Computed values

Within r2SCAN+SOC, a neutral vacant indium site (site 3 of 5) in tetragonal Ga1 In12 Sn3 in P4/mmm (supercell size: 32 atoms) is found to have a density of states N(E) averaged over approximately EF ± 0.4 eV of 0.469 states/eV per atom. A neutral vacant hafnium site (site 5 of 5) in monoclinic C7 Hf5 Nb1 Ti1 in Cm (supercell size: 42 atoms) was studied in DFT-PBEsol, where its density of states N(E) averaged over approximately EF ± 0.4 eV equals 0.337 states/eV per atom. Within DFT-PBEsol, substitutional gallium on the antimony site in filled skutterudite SrRu4Sb12 (substituted fraction x = 1/24) is found to have a density of states N(E) averaged over approximately EF ± 0.4 eV of 0.471 states/eV per atom. Within DFT (r2SCAN), a (010)-oriented surface of monoclinic F7 Sr1 Ta1 in P21/m (d_slab = 10.8 Å) is found to have an ionisation energy of 9.58 eV. orthorhombic Hf2 Ni4 Si4 Zr1 in Immm was studied in DFT (r2SCAN), where its formation energy equals -0.90 eV atom⁻¹. Substitutional carbon on the phosphorus site in rhombohedral O1 P3 S4 Sc8 in R-3m (substituted fraction x = 1/6) was studied in vdW-DF2, where its density of states N(E) averaged over approximately EF ± 0.4 eV equals 0.411 states/eV per atom. Within DFT-PBEsol, a neutral platinum antisite on the chromium site in tetragonal Cr2 Fe1 Pt9 in P4/mmm (supercell size: 48 atoms, reference: pure elements) is found to have an energy of formation of 0.91 eV. Within hybrid DFT (HSE06), triclinic Al9 Ta1 Ti2 in P-1 is found to have a density of states N(E) averaged over approximately EF ± 0.4 eV of 0.264 states/eV per atom. A neutral Ni vacancy in RhPtNiAl3 in P4mm (24-atom cell, from the pure elements) was studied in MACE-MPA-0 (machine-learned potential), where its energy of formation equals 1.17 eV. MgHg3SeTe3 in Pmm2 was studied in DFT-PBEsol, where its ΘD (elastic) equals 146.9 K. Substitutional lanthanum on the strontium site in orthorhombic Ca1 Sn4 Sr2 Zn3 in C222 (substituted fraction x = 1/6) was studied in DFT (r2SCAN), where its substitution energy E_sub equals -0.31 eV. A neutral Sb vacancy in BaSrAg2Sb2 in P-3m1 (24-atom cell) was studied in DFT (r2SCAN) (remark: doubtful: the moment doesn't fit the electron count, so bands are partly filled on this k-mesh), where its theoretical energy separation between the highest filled and lowest empty states equals 0.000 eV. Pd2Si in P-62m was studied in TPSS, where its density of states N(E) averaged over approximately EF ± 0.4 eV equals 0.217 states/eV per atom. Within DFT (LDA), a (11-20)-oriented surface of trigonal Ca1 Mn2 Sb2 in P-3m1 (d_slab = 8.3 Å) (remark: not the ground state; doubtful: it includes the strain energy of another functional's geometry) is found to have a surface energy σ of 0.93 J/m^2. hexagonal Al5 Ba1 In1 Sr4 in P-6m2 was studied in optB86b-vdW, where its density of states N(E) averaged over approximately EF ± 0.4 eV equals 0.604 states/eV per atom. Within hybrid DFT (HSE06), substitutional lanthanum on the zirconium site in orthorhombic F1 Nb1 O4 Zr1 in P2221 (substituted fraction x = 1/4) (remark: doubtful: the moment doesn't fit the electron count, so bands are partly filled on this k-mesh) is found to have a theoretical largest spacing between adjacent energy levels near the Fermi level of 4.519 eV, a theoretical energy separation between the highest filled and lowest empty states of 0.000 eV, a total spin moment per cell of 0.500 μB and a maximum local spin moment of 0.076 μB.